When Va_C[0] in HfC (space group Fm-3m, cubic) (C chemical potential set to that of the pure element) is calculated with RPBE on rescaled r2SCAN geometries (remark: not checked against measurements), the E_f is 1.1 eV.
When Va_N[0] in Ti2CN (space group I41/amd, tetragonal) (N chemical potential set to that of the pure element) is calculated with RPBE on rescaled r2SCAN geometries (remark: not checked against measurements), the E_f is 2.0 eV.
When Va_Ta[0] in Ta2N (space group P-31m, trigonal) (Ta chemical potential set to that of the pure element) is calculated with r2SCAN+rVV10 on rescaled r2SCAN geometries (remark: not checked against measurements), the E_f is 2.6 eV.
We ran r2SCAN+rVV10 on rescaled r2SCAN geometries on Va_Si[0] in RhSi (space group Pnma, orthorhombic) (Si chemical potential set to that of the pure element) (remark: not checked against measurements) and found that its E_f is 3.2 eV.